With r2SCAN, we obtain for ZrCr2B4 (space group Immm) an E_form of -0.49 eV/atom.
Calculations on TiNiPt2AlGa (space group Pmm2) (Pmm2 order with 50% unlike pairs) with r2SCAN+rVV10 (remark: doubtful: it includes the strain energy of another functional's geometry) yield an E_form of -0.70 eV/atom.
Calculations on the magnesium zirconium nitride MgZr3N (space group #221) with SCAN yield an E_form of -0.84 eV/atom.
Calculations on KGeBiI6 (space group #149) with MS0 (remark: doubtful: it includes the strain energy of another functional's geometry) yield an E_form of -0.76 eV/atom.
Calculations on Hf4Ni4BiSb3 (space group Fmm2) with rVV10 yield an E_form of -0.38 eV/atom.
Calculations on PuGa3 (space group Pm-3m) with PET-OMat-S (machine-learned potential) yield an E_form of -0.42 eV/atom.
Calculations on Au2Cu3NiBi2 (space group Amm2) with r2SCAN+rVV10 yield an E_form of 0.16 eV/atom.
Calculations on ZrPt2SSe5 (space group #156) with PET-OMat-S (machine-learned potential) (remark: doubtful: it includes the strain energy of another functional's geometry) yield an E_form of -0.69 eV/atom.
With PBEsol, we obtain for the Nb-Al-Mo compound Nb4Al3Mo2 (space group #164) an E_form of -0.10 eV/atom.
With r2SCAN-L, we obtain for Mn4Fe (space group I4/m) (remark: doubtful: it includes the strain energy of another functional's geometry) an E_form of 0.14 eV/atom.
Calculations on Hf4B2GeZn (space group #187) with PBEsol+SOC yield an E_form of -0.43 eV/atom.
With LDA, we obtain for the La-Ni-Mn-Ga compound La2Ni3MnGa4 (space group #115) (remark: doubtful: it includes the strain energy of another functional's geometry) an E_form of -0.42 eV/atom.
With SevenNet-0 (machine-learned potential), we obtain for MgPbSe2 (space group P4/mmm) an E_form of -0.79 eV/atom.
With MACE-MPA-0 (machine-learned potential), we obtain for the Co-Al compound CoAl2 (space group #139) an E_form of -0.42 eV/atom.
Calculations on ZnGa2Po4 (space group Ama2) with SOGGA (remark: doubtful: it includes the strain energy of another functional's geometry) yield an E_form of -0.09 eV/atom.
Calculations on TcCuF6 (space group R-3) with SCAN+rVV10 (remark: doubtful: it includes the strain energy of another functional's geometry) yield an E_form of -2.03 eV/atom.
With r2SCAN, we obtain for the iron aluminum germanide Fe14AlGe (space group #65) (remark: doubtful) an E_form of -0.05 eV/atom.
Calculations on the Hf-Zn-Al compound Hf2ZnAl (space group #47) with r2SCAN yield an E_form of -0.28 eV/atom.
With TM, we obtain for BaAuCdGe2 (space group I-4m2) an E_form of -0.47 eV/atom.
Calculations on the Ta-Ti-Ru-Co compound TaTiRu3Co3 (space group #115) with PBEsol yield an E_form of -0.22 eV/atom.
Calculations on the cadmium magnesium zinc sulfide CdMg2ZnS4 (space group #156) (P3m1-type order, 30% pairs of dissimilar atoms) with BLYP (remark: doubtful: it includes the strain energy of another functional's geometry) yield an E_form of -1.18 eV/atom.
With rev-vdW-DF2, we obtain for the titanium rhenium selenide TiReSe4 (space group #10) an E_form of -0.62 eV/atom.
With LDA, we obtain for Hf3PtS6Se2 (space group #12) (remark: doubtful: it includes the strain energy of another functional's geometry) an E_form of -1.34 eV/atom.
Calculations on the Ti-Pd-Au compound Ti4Pd3Au (space group #6) with HSE06 (remark: doubtful) yield an E_form of -0.56 eV/atom.
With PET-MAD-S 1.6 (machine-learned potential), we obtain for Ag2GaBSe4 (space group #40) (remark: doubtful: it relaxed to a cell whose proportions differ from the given one's by over 8%) an E_form of -0.30 eV/atom.
Calculations on WMo2Se4Te2 (space group #156) with LDA (remark: doubtful: it includes the strain energy of another functional's geometry) yield an E_form of -0.47 eV/atom.
Calculations on the Nb-Ru compound Nb5Ru (space group #123) with PBEsol yield an E_form of -0.14 eV/atom.
Calculations on Sr2Zn3Cd5 (space group P-4m2) with PBEsol yield an E_form of -0.22 eV/atom.
Calculations on Ba2Li2STeF2 (space group #99) with rev-vdW-DF2 yield an E_form of -2.53 eV/atom.
Calculations on the Rh-Al-Sn compound Rh2Al2Sn (space group #164) with r2SCAN+SOC yield an E_form of -0.68 eV/atom.
Calculations on the Sc-Au-Al compound Sc3Au2Al4 (space group #12) with PBEsol+D3(BJ)-ATM yield an E_form of -0.68 eV/atom.
Calculations on the yttrium molybdenum selenide Y3MoSe6 (space group #148) with PBEsol yield an E_form of -1.37 eV/atom.